Calculated properties

Task: estimate the LAK on r2SCAN geometries result for a Ga atom (bonded to 4 O; 3.65 Å from the defect) at an O vacancy (charge +2; the missing O was bonded to 1 In and 2 Ga; nearest metals In at 2.0 Å, Ga at 2.7 Å, Ga at 3.0 Å, Ga at 3.2 Å and Ga at 3.7 Å) in low-density amorphous structure of InGaZnO₄ at 4.75 grams per cubic centimetre (remark: such values missed their lab check; a learned potential made the glass; includes a lasting rearrangement of the glass).
Answer: ⁷¹Ga NMR quadrupolar coupling parameter C_Q -17.5 MHz